Simulation summary

We ran PBEsol on Ag_Cu in CuPt6W (#123) (1 in every 4 substituted) and found that its density of states within about 0.4 eV of the Fermi level is 0.716 states/eV per atom.
When the (001) surface plane of Rh2Mo (#62) (d_slab = 8.2 Å) is calculated with HSE06, the density of states within about 0.2 eV of the Fermi level is 0.491 states/eV per atom.
When the (001) surface plane of scandium(III) selenide (#70) (d_slab = 22.8 Å) is calculated with PBEsol, the electron affinity is 4.53 eV.
When a slab model of the (100) surface of CoRh2W (~8 Å thick ({0001} of the parent hexagonal lattice), outermost Co replaced by Mo) is calculated with GAM, the magnetic moment is 0.18 μB per atom.
When Va_Ag^{0} in AuAgS2 (#14) (32 atoms/cell) is calculated with r2SCAN, the mean outward shift of the defect site's first shell of neighbours is 0.166 Å and the largest shift of a host atom is 0.259 Å.
We ran r2SCAN on Va_Ti^{0} in Cu2Ni5Ti (#139) (32-atom cell, μ_i = μ_i(pure element)) and found that its formation energy is 3.73 eV.
When Ni8MoV (#83) is calculated with MACE-MPA-0 (machine-learned potential), the bulk modulus is 213 GPa.
When the (110) surface plane of Sn4Au2Pd (#12) (d_slab = 3.9 Å) is calculated with HSE06 (remark: doubtful: it includes the strain energy of another functional's geometry), the surface energy is 0.68 J/m².
We ran PBEsol on Cl_O in CoPtO2 delafossite (1 in every 14 substituted) and found that its substitution energy is 3.52 eV.
When the (100) surface of CaZnPtGe2 (I-4m2) (8.3 Å film) is calculated with r2SCAN, the surface energy is 0.95 J/m².
When Ni_Pd (site 1 of 2) in Pd3Hf5 (#123) (1 in every 12 substituted) is calculated with PBEsol, the substitution energy is 0.70 eV.
We ran PET-OMat-S (machine-learned potential) on Ga_Zn (8-fold site) in Zn3AuIr2 (#12) (1 in every 12 substituted) and found that its substitution energy is -0.29 eV.
We ran LDA on the (010) surface of KAsF6 (C2/m) (11.5 Å film) and found that its electron affinity is 4.23 eV.
When ordered In0.4Al0.6P0.6As0.4 (#44) is calculated with PBEsol, the longitudinal speed of sound in a polycrystal is 5.557 km/s, the transverse speed of sound in a polycrystal is 3.047 km/s and the elastic Debye temperature is 354.4 K.
We ran HISS on P_N (site 1 of 4) in ordered In0.25Al0.75N (#4) (1 in every 16 substituted) and found that its calculated widest gap near the Fermi level is 4.010 eV and its calculated gap between filled and empty levels is 4.010 eV.
When the (001) surface of BeAs2 (P21/c) (11.0 Å film) is calculated with mTASK, the calculated band gap is 0.54 eV.
We ran HSE06 on the (110) surface plane of GaInYLa (#99) (d_slab = 7.8 Å) and found that its density of states within about 0.2 eV of the Fermi level is 0.914 states/eV per atom.
We ran DSH on HC2N3 (#36) and found that its calculated widest gap near the Fermi level is 7.143 eV and its calculated gap between filled and empty levels is 7.143 eV.
We ran MS2 on K4Pt2Te3Se (Cm) (remark: doubtful: it includes the strain energy of another functional's geometry) and found that its energy of mixing from K2PtTe2 and K2PtSe2 in the Immm structure is 9.699 meV/atom.
When the (110) surface plane of AgPt4 (#87) (d_slab = 13.3 Å) is calculated with r2SCAN, the density of states within about 0.2 eV of the Fermi level is 1.297 states/eV per atom.
When TaW2SnS8 (Cm) is calculated with mBEEF (remark: doubtful: it includes the strain energy of another functional's geometry), the formation energy is -0.58 eV per atom.
When Cu7Pt2Co3 (#10) is calculated with HSE06 (remark: doubtful: it includes the strain energy of another functional's geometry), the energy of mixing from Co5Cu7 and Pt5Cu7 in the Cmmm structure is -76.14 meV/atom.
When Ta substituting for Zr in ZrMo2O8 (C2/m) (1 in 4) is calculated with HSE06, the calculated widest gap near the Fermi level is 4.039 eV and the calculated gap between filled and empty levels is 0.000 eV.
When the (11-20) surface plane of Ti2GeN (#166) (d_slab = 7.5 Å) is calculated with HSE06, the calculated band gap is 0.00 eV.